DFT results

| Crystal | System | Functional | Result |
|---|---|---|---|
| gaseous WO2(NMe2) | name: (dimethylamido)dioxotungsten | ωB97M-V//ωB97X-D3(BJ) | W 5d weight in the excess-electron MO of the relaxed anion 60 %; W 6s weight in the excess-electron MO of the relaxed anion 36 %; rms radius of the anion orbital holding the extra electron after geometry relaxation 1.6 angstrom |
| gaseous WCl5(NEtMe) | name: pentachloro(ethylmethylamido)tungsten | ωB97M-V//ωB97X-D3(BJ) | W 5d weight in the excess-electron MO of the relaxed anion 68 %; Cl 3p weight in the excess-electron MO of the relaxed anion 26 %; rms radius of the anion orbital holding the extra electron after geometry relaxation 1.7 angstrom |